* hydrogenated amorphous silicon carbonitride (a-SiCN:H, 21 at.% H, Si46N32C26H28 cell), reaction Si-C + H2O → Si-OH + H-C of one molecule with one Si-C bond, representative scissile bond of 1.9 Å, attacked Si center bearing 2 N and 2 C, departing C bearing 2 H and 2 Si, angled 107°, 110° and 112° from that bond: rev-vdW-DF2 on r2SCAN+rVV10 geometries (remark: not checked against measurements; the glass is a bond-switching model; other bonds change too; this glass's gap and easiest reactions may be those of defects) energy of the pre-reaction complex relative to the gas-phase molecule and the bare glass 0.90 eV
* Si30C10O55H30 model of organosilicate glass (SiCOH) with a methyl-to-silicon ratio of 1:3, reaction Si-CH3 + NH3 → Si-NH2 + CH4 of one molecule with one Si-CH3 bond, representative scissile bond of 1.83 Å, attacked Si center bearing 3 O and 1 C, departing C bearing 3 H and 1 Si, angled 108°, 112° and 113° from that bond: rev-vdW-DF2 on r2SCAN+rVV10 geometries (remark: not checked against measurements; the glass is a bond-switching model) energy of the pre-reaction complex relative to the gas-phase molecule and the bare glass -0.19 eV
* amorphous phase of Hf2Si2O5N2, reaction Si-O + HF → Si-F + H-O of one molecule with one Si-O bond, at one 1.59 Å bond picked as typical, with the attacked Si bonded to 2 O and 2 N, and the leaving O to 1 Si and 1 Hf at an angle of 171° to the bond: r2SCAN on r2SCAN+rVV10 geometries (remark: not checked against measurements; a learned potential made the glass; other bonds change too; the search is unsure in glasses with a metal) energy of the pre-reaction complex relative to the gas-phase molecule and the bare glass -0.71 eV
* amorphous SiOCN with 11% H (modelled as Si40O40N18C10H14), reaction Si-C + H2O → Si-OH + H-C of one molecule with one Si-C bond, at one 1.88 Å bond picked as typical, with the attacked Si bonded to 2 O, 1 N and 1 C, and the leaving C to 2 H and 2 Si at angles of 106°, 106° and 129° to the bond: rev-vdW-DF2 on r2SCAN+rVV10 geometries (remark: not checked against measurements; the glass is a bond-switching model) energy of the pre-reaction complex relative to the gas-phase molecule and the bare glass -0.33 eV
* fluorosilicate glass (SiOF) with 7% F (modelled as Si36F8O68), reaction Si-O + H2O → Si-OH + H-O of one molecule with one Si-O bond, at one 1.62 Å bond picked for a low transition state, with the attacked Si bonded to 1 F and 3 O, and the leaving O to 2 Si at an angle of 135° to the bond: r2SCAN on r2SCAN+rVV10 geometries (remark: not checked against measurements; the glass is a bond-switching model) energy of the pre-reaction complex relative to the gas-phase molecule and the bare glass -0.25 eV
* hydrogenated amorphous silicon carbonitride (a-SiCN:H, 39 at.% H, Si36N22C28H54 cell), reaction Si-H + HF → Si-F + H2 of one molecule with one Si-H bond, at one Si–H bond of length 1.5 Å chosen for a low saddle-point energy, with nearest neighbours 1 H, 2 N and 1 C for the attacked atom and 1 Si for the leaving atom: rev-vdW-DF2 on r2SCAN+rVV10 geometries (remark: not checked against measurements; the glass is a bond-switching model) energy of the pre-reaction complex relative to the gas-phase molecule and the bare glass -0.32 eV
* Si44N62H26 model of a-SiN:H with 20% hydrogen content, reaction Si-H + CH3OH → Si-OCH3 + H2 of one molecule with one Si-H bond, at one 1.48 Å Si–H bond selected for a low transition-state energy, attacked Si coordinated by 1 H and 3 N, leaving H by 1 Si: PBE0-D3(BJ) on r2SCAN+rVV10 geometries (remark: not checked against measurements; the glass is a bond-switching model) energy of the pre-reaction complex relative to the gas-phase molecule and the bare glass -0.84 eV
* amorphous carbon-doped silicon oxide (SiCOH) with a methyl/Si molar ratio of two thirds (represented by Si27C18O45H54), reaction Si-CH3 + H2O → Si-OH + CH4 of one molecule with one Si-CH3 bond, for one 1.84 Å Si–C bond selected for low product energy, attacked Si coordinated by 3 O and 1 C, leaving C by 3 H and 1 Si, at 107°, 112° and 113° to the breaking bond: r2SCAN on r2SCAN+rVV10 geometries (remark: not checked against measurements; the glass is a bond-switching model) energy of the pre-reaction complex relative to the gas-phase molecule and the bare glass -0.08 eV